Computed values

PBEsol at r2SCAN's lattice run on zinc-blende indium monophosphide, beryllium-vacancy pair (Be_In–V_P), charge state 0, Cs symmetry finished: mean distance from Be to 3 P neighbours (for the defect's Be, 64-site cell, one k-point) = 2.169 Å